Simulation summary

## GeSe on ZrS3
r²SCAN+rVV10 results
remark: unreliable, as it has next to no gap
E_bind: 17.6 meV/Å²
d_interlayer: 3.35 Å
interface dipole Δ: 0.0448 eV

## Cu2ZnSiS4(010) (Pmn21)/InSe(0001) (P63/mmc)
r²SCAN+rVV10 results
W_sep: 0.256 J/m^2
d_min (film–substrate): 3.44 Å
interface dipole Δ: -0.0236 eV

## RbMnF3(100) (Pm-3m)/Ge(100) (Fd-3m)
r²SCAN+rVV10 results
W_sep: 0.505 J/m^2
d_min (film–substrate): 2.03 Å
interface dipole Δ: -1.18 eV

## SrGd2O4(001) (Pnma)/Ge(111) (Fd-3m)
r²SCAN+rVV10 results
W_sep: 1.28 J/m^2
d_min (film–substrate): 1.85 Å
interface dipole Δ: -1.32 eV

## I4/mmm In(110) on Pnma Ni2Ge(101), fit 3
r²SCAN+rVV10 results
W_sep: 2.14 J/m^2
d_min (film–substrate): 2.48 Å
contact potential difference V_CPD: -0.680 eV

## TmMg(100) (Pm-3m)/NbSb2(20-1) (C2/m)
r²SCAN+rVV10 results
W_sep: 2.72 J/m^2
d_min (film–substrate): 2.91 Å
contact potential difference V_CPD: -1.69 eV

## CoBe3 (I4/mmm)
r²SCAN+rVV10 results
formation enthalpy: -0.22 eV per atom

## ditungsten trinitride (Cm)
r2SCAN results
net magnetization: 0.00 Bohr magnetons per atom

## Pm-3m ZrRu(110) on P-3m1 HfS2(0001)
r²SCAN+rVV10 results
remark: this method failed a lab check: work of separation
W_sep: 1.85 J/m^2

## R-3m MgCN2(01-12) on P42/mnm SnO2(110)
r²SCAN+rVV10 results
W_sep: 0.828 J/m^2
d_min (film–substrate): 2.01 Å
interface dipole Δ: -0.766 eV

## Mo3Ga(110) (Pm-3n)/CuAlSe2(101) (I-42d)
r²SCAN+rVV10 results
d_min (film–substrate): 2.49 Å
interface dipole Δ: -0.805 eV

## BaCuScS3 (Cmcm)
TASK results
calculated smallest vertical gap minus fundamental gap at the TASK level: 0.15 eV

## Sc2Fe3Si (P63/mmc)
r2SCAN results
largest atomic magnetic moment: 2.37 μ_B
magnetisation μ_0M: 0.00 T
magnitude of the spin polarization at the Fermi level: 0.00 %
ferromagnetic stabilization energy relative to the lowest competing magnetic order: -53 meV per magnetic atom

## P42/mnm FeGa3(111) on Pnma SnS(100)
r²SCAN+rVV10 results
W_sep: 0.903 J/m^2
d_min (film–substrate): 2.47 Å
interface dipole Δ: 0.305 eV

## MoS2(0001) (R3m)/BiOCl(001) (P4/nmm) interface
r²SCAN+rVV10 with HSE06 band edges results
valence band lineup (film measured from the substrate): 2.48 eV
conduction band lineup (film measured from the substrate): 0.527 eV

## CoSi2(111) (Fm-3m) contact to Li2CeN2(0001) (P-3m1)
r²SCAN+rVV10 with HSE06 band edges results
remark: this method failed a lab check: a barrier's change between two metals on one substrate
Φ_Bn: 0.687 eV
Φ_Bp: 1.99 eV

## Pm-3m TiRu(110) on Fd-3m Ca2Nb2O7(110)
r²SCAN+rVV10 with HSE06 band edges results
remark: this method failed a lab check: a barrier's change between two metals on one substrate
Φ_Bn: 0.471 eV
Φ_Bp: 2.46 eV

## NaF(100) (Fm-3m)/OsAs2(101) (Pnnm) interface
r²SCAN+rVV10 with HSE06 band edges results
valence band lineup (film measured from the substrate): -4.77 eV
conduction band lineup (film measured from the substrate): 2.81 eV

## ErAuSn(110) (F-43m)/CuGaS2(101) (I-42d)
r²SCAN+rVV10 results
W_sep: 1.34 J/m^2
d_min (film–substrate): 2.44 Å
interface dipole Δ: -0.793 eV

## GaAs–ZnSe heterointerface grown on Ge(110)
HSE06 + SOC results
remark: this method failed a lab check: barrier for electrons
conduction band lineup (second layer measured from the first layer): 0.0566 eV
measured: the interface of ZnSe with GaAs: conduction band offset 0.26 eV (in size, (001) face, ZnSe on GaAs(001), Zn-rich interface, photoemission)

## Mg(10-11) (P63/mmc) contact to BaSnF6(01-12) (R-3)
r²SCAN+rVV10 with HSE06 band edges results
remark: this method failed a lab check: a barrier's change between two metals on one substrate
Φ_Bn: 0.260 eV
Φ_Bp: 7.49 eV

## P-3m1 Nd2O2S(01-11) on P4mm BaTiO3(100)
r²SCAN+rVV10 with HSE06 band edges results
remark: 4f levels left out
valence band lineup (film measured from the substrate): 0.883 eV
conduction band lineup (film measured from the substrate): 1.49 eV

## VNi3(001) (I4/mmm) contact to PtS(101) (P42/mmc)
r²SCAN+rVV10 with HSE06 band edges results
remark: this method failed a lab check: a barrier's change between two metals on one substrate
Φ_Bn: 0.945 eV
Φ_Bp: 0.622 eV

## ZnS(110) (F-43m)/GaN(110) (F-43m) interface
r²SCAN+rVV10 with HSE06 band edges results
valence band lineup (film measured from the substrate): 0.343 eV
conduction band lineup (film measured from the substrate): 0.743 eV